Computed values

Calculations on 4H-SiC (-3.6% biaxial strain in the (0001) plane) with DFT (LDA) yield a directionally averaged hole effective mass (harmonic mean) of 0.782 m0, a strain energy per atom of 55.26 meV/atom and a mean in-plane stress σ$_{∥}$ (positive = tensile) of -25.77 GPa. In the lab, unstrained SiC (4H, P63mc) shows a hole mass of 1 m_e (density-of-states). Calculations on Hf2ZrSnO8 (Pmm2) with DFT-PBE (remark: doubtful) yield a directionally averaged hole effective mass (harmonic mean) of 1.481 m0. Calculations on Sc$_{2}$TaNbO$_{8}$ (#3) with DFT (r2SCAN) (remark: doubtful) yield a directionally averaged hole effective mass (harmonic mean) of 2.535 m0. With GLLB-SC, we obtain for Sn4S5Se3 (P3m1) (+3% biaxial strain in the (0001) plane, other dimensions held) a directionally averaged hole effective mass (harmonic mean) of 0.715 m0. With optB86b-vdW, we obtain for SnSi$_{4}$Ge$_{5}$ (#82) a directionally averaged hole effective mass (harmonic mean) of 0.121 m0. With MS2, we obtain for Pb$_{2}$BiNbO$_{6}$ (#25) (remark: doubtful) a directionally averaged hole effective mass (harmonic mean) of 1.538 m0. With WC, we obtain for InAl$_{3}$O$_{6}$ (#8) a directionally averaged hole effective mass (harmonic mean) of 2.886 m0. Calculations on LiAgCl$_{2}$ (#166) (-3% uniaxial strain along [0001], other dimensions held) with DFT (r2SCAN) yield a directionally averaged hole effective mass (harmonic mean) of 1.041 m0, a strain energy per atom of 3.682 meV/atom and a σ$_{uniaxial}$ (tensile > 0) of -2.085 GPa. Calculations on In$_{4}$GaP$_{4}$As (#8) (+2% biaxial strain in the (001) plane) with DFT-PBEsol yield a directionally averaged hole effective mass (harmonic mean) of 0.082 m0, a strain energy per atom of 5.866 meV/atom and a mean in-plane stress σ$_{∥}$ (positive = tensile) of 1.888 GPa. With mBJ, we obtain for ScAlN$_{2}$ (#160) (remark: doubtful: the k-points may have missed a band edge, or a crossing of bands) a directionally averaged hole effective mass (harmonic mean) of 4.687 m0. Calculations on In$_{3}$AlP$_{4}$ (#215) (+2.4% biaxial strain in the (001) plane) with r²SCAN+D3(BJ)-ATM yield a directionally averaged hole effective mass (harmonic mean) of 0.253 m0, a strain energy per atom of 8.503 meV/atom and a mean in-plane stress σ$_{∥}$ (positive = tensile) of 2.306 GPa. With WC, we obtain for HfTi3O8 (C2/m) (-1.5% uniaxial strain along [001]) a directionally averaged hole effective mass (harmonic mean) of 2.730 m0. Calculations on InSc2N3 (P3m1) with mBJ (remark: doubtful) yield a directionally averaged hole effective mass (harmonic mean) of 0.803 m0. Calculations on cubic perovskite caesium cadmium fluoride with DFT (LDA) (remark: doubtful) yield a directionally averaged hole effective mass (harmonic mean) of 0.974 m0. With DFT-PBE, we obtain for AlNbO4 (Imm2) (remark: doubtful) a directionally averaged hole effective mass (harmonic mean) of 1.705 m0. With DFT-PBE, we obtain for cubic perovskite RbMnF$_{3}$ (remark: doubtful) a directionally averaged hole effective mass (harmonic mean) of 2.764 m0. With DFT (r2SCAN), we obtain for cubic perovskite LaAlO$_{3}$ (+2% biaxial strain in the (111) plane, other dimensions held) (remark: doubtful) a directionally averaged hole effective mass (harmonic mean) of 0.937 m0. Calculations on InAlBN$_{3}$ (#8) with DFT-PBEsol (remark: doubtful) yield a directionally averaged hole effective mass (harmonic mean) of 0.547 m0. Calculations on CdZn$_{4}$Se$_{5}$ (#119) (+2.25% shear strain between [110] and [001]) with DFT-PBEsol yield a directionally averaged hole effective mass (harmonic mean) of 0.212 m0. With DFT (LDA), we obtain for BiSbSTe$_{2}$ (#160) (+1.2% biaxial strain in the (0001) plane) a directionally averaged hole effective mass (harmonic mean) of 0.171 m0. With DFT (LDA), we obtain for RuO$_{4}$ (#15) (-1.5% biaxial strain in the (100) plane) a directionally averaged hole effective mass (harmonic mean) of 1.660 m0, a strain energy per atom of 1.080 meV/atom and a mean in-plane stress σ$_{∥}$ (positive = tensile) of -0.921 GPa. Calculations on Ba$_{2}$HgIn$_{2}$O$_{6}$ (#166) with DFT-PBEsol (remark: doubtful) yield a directionally averaged hole effective mass (harmonic mean) of 1.219 m0. Calculations on MgGeN$_{2}$ (#166) with DFT-PBEsol yield a directionally averaged hole effective mass (harmonic mean) of 0.693 m0, a Hill-averaged shear modulus G$_{H}$ of 153.2 GPa, a Hill-averaged Young's modulus of 366.0 GPa, a relative total energy (Pna21 phase taken as zero) of 199.4 meV/atom and a polycrystalline Poisson's ratio ν (Hill average) of 0.195. Calculations on LaScO$_{3}$ (#156) (at 1.5 GPa) with DFT-PBEsol yield a directionally averaged hole effective mass (harmonic mean) of 2.044 m0.